First-principles data

Within r2SCAN+rVV10, Im-3m Na(100) on Cmcm ZrSi(010) is found to have an interfacial work of separation of 0.915 J m-2, a shortest interfacial contact distance of 2.90 angstrom and a ΔΦ (Na relative to ZrSi) of -1.88 eV.

Within r2SCAN+rVV10, a R-3m Bi$_{2}$Se$_{3}$(0001)/R-3m RbSmS$_{2}$(0001) junction is found to have an interfacial work of separation of 0.289 J m-2, a shortest interfacial contact distance of 3.60 angstrom and an interfacial dipole energy of 2.56 eV.

Fm-3m MgO(100) on I-42m Cu2CdGeTe4(001) was studied in r2SCAN+rVV10, where its interfacial work of separation equals 0.413 J m-2, its shortest interfacial contact distance equals 2.04 angstrom and its interfacial dipole energy equals -0.800 eV.

a P4$_{2}$/nmc HfO$_{2}$(100)/Fm-3m BaF$_{2}$(110) heterostructure was studied in r2SCAN+rVV10 with HSE06 band edges, where its VBO (HfO$_{2}$ − BaF$_{2}$) equals 3.45 eV and its CBO (HfO$_{2}$ − BaF$_{2}$) equals 0.918 eV.

Within r2SCAN+rVV10, an I4$_{1}$/amd Mg$_{2}$NF(001)/Pm-3m BaSnO$_{3}$(100) junction is found to have an interfacial work of separation of 3.17 J m-2, a shortest interfacial contact distance of 2.01 angstrom and an interfacial dipole energy of -1.02 eV.

Within r2SCAN+rVV10 with HSE06 band edges, a Fm-3m HgF$_{2}$(110)/C2/m Al$_{2}$O$_{3}$(100) heterostructure is found to have a VBO (HgF$_{2}$ − Al$_{2}$O$_{3}$) of -0.916 eV and a CBO (HgF$_{2}$ − Al$_{2}$O$_{3}$) of -5.07 eV.

Fm-3m CdF2(111) on C2/c MgGeO3(11-1) was studied in r2SCAN+rVV10 with HSE06 band edges, where its VBO (CdF$_{2}$ − MgGeO$_{3}$) equals -1.64 eV and its CBO (CdF$_{2}$ − MgGeO$_{3}$) equals -1.00 eV.

Within r2SCAN+rVV10, P21/m HfTe3(001) on P63mc CdSe(11-20) (remark: this method failed a lab check: work of separation) is found to have an interfacial work of separation of 0.227 J m-2.

1L PtSe$_{2}$ contacted by Ag(110) was studied in r2SCAN+rVV10, where its ideal work of separation (unrelaxed) equals 0.900 J m-2, its vertical distance between the monolayer and the surface equals 2.40 angstrom, its work function Φ of the contact equals 4.17 eV and its sheet-induced vacuum level shift equals 0.582 eV.

a R-3m B(11-20)/Fd-3m Ge(110) junction was studied in r2SCAN+rVV10, where its interfacial work of separation equals 2.62 J m-2, its shortest interfacial contact distance equals 1.98 angstrom and its interfacial dipole energy equals -0.633 eV.

an I4/mmm CaO$_{2}$(001)/Fm-3m CaO(100) heterostructure was studied in r2SCAN+rVV10 with HSE06 band edges, where its VBO (CaO$_{2}$ − CaO) equals 0.109 eV.

Within r2SCAN+rVV10 with HSE06 band edges, R-3m NaRhO$_{2}$(10-14) contacted by P6$_{3}$/mmc Zr(10-11), fit 3 (remark: this method failed a lab check: a barrier's change between two metals on one substrate) is found to have an electron injection barrier of 0.969 eV and a hole injection barrier of 2.28 eV.

Within r²SCAN, Sn3Ir on amorphous HfO2 (remark: a learned potential made the glass) is found to have an electrode work function (WF) after interface cleavage of 4.28 eV and a work of separation W$_{sep}$ without relaxation of 0.427 J m-2.

Within r2SCAN+rVV10, a P2$_{1}$/m Ir$_{4}$Si$_{5}$(001)/Fm-3m Au(100) junction is found to have an interfacial work of separation of 2.71 J m-2, a shortest interfacial contact distance of 2.32 angstrom and a ΔΦ (Ir$_{4}$Si$_{5}$ relative to Au) of -0.801 eV.

Within r2SCAN+rVV10, a R-3m RbLuSe$_{2}$(10-14)/F-43m InP(110) junction is found to have an interfacial work of separation of 0.643 J m-2, a shortest interfacial contact distance of 2.72 angstrom and an interfacial dipole energy of -1.08 eV.

Within r²SCAN, Hf$_{4}$N$_{3}$ (R3m) is found to have a largest atomic magnetic moment of 0.10 μB, a saturation magnetisation μ_0M_s of 0.09 T and an absolute value of the spin polarization at E$_{F}$ of 69 %.